DFT results

Calculations on AlO6ScZn3 (R3m) with r2SCAN yield an electron effective mass in the ab plane of 0.34 m0 and an effective electron mass in the c direction of 0.51 m0. With r2SCAN, we obtain for EuMo2O8Tl (Pbcn) an electron effective mass along a of 4.4 m0 and an effective electron mass in the c direction of 10 m0. With r2SCAN, we obtain for Cu2GeS2Te2Zn (C2) an electron effective mass in a direction tilted 11 degrees from the a axis of 0.17 m0, an electron m* (∥ b) of 0.18 m0 and an electron effective mass at 11° from c* of 0.24 m0. Calculations on C32H24Cl2Cu2N4O6 (P-1) with r2SCAN+rVV10 yield an effective electron mass at 4° to the [10−1] direction of 32 m0. With r2SCAN+rVV10, we obtain for ordered Rb0.5K2.5Bi (P3m1) an electron effective mass in the ab plane of 0.14 m0 and an effective electron mass in the c direction of 0.10 m0. Calculations on Rb2S4SrTh (P2/m) with r2SCAN+rVV10 yield an electron m* (∥ b) of 0.55 m0, an effective mass of electrons in the [101] direction of 0.63 m0 and an effective electron mass at 4° to the [10−1] direction of 2.6 m0. With r2SCAN, we obtain for CsNdTa2O7 (P4/mmm) an electron effective mass in the ab plane of 0.34 m0. With r2SCAN, we obtain for Cs2F4OTi (Cmcm) an electron effective mass along a of 12 m0 and an effective electron mass in the c direction of 13 m0. With r2SCAN+rVV10, we obtain for Rb2K2ZnSb2 (R-3m) an electron effective mass in the ab plane of 0.28 m0 and an effective electron mass in the c direction of 0.23 m0. With r2SCAN+U, we obtain for CaCo2O4 (Pnma) an electron effective mass along a of 3.3 m0, an effective electron mass in the c direction of 3.8 m0 and an electron m* (∥ b) of 3.9 m0. Calculations on Ti2BrCl3 (Pmn21) with r2SCAN+U+rVV10 yield an electron m* (∥ b) of 3.3 m0, an electron effective mass along a of 5.3 m0 and an effective electron mass in the c direction of 22 m0. With r2SCAN+U, we obtain for CaFeO5Sb (C2/c) an effective electron mass at 5° to the c direction of 1.5 m0, an electron eff. mass (5° off the (100) normal) of 2.9 m0 and an electron m* (∥ b) of 12 m0.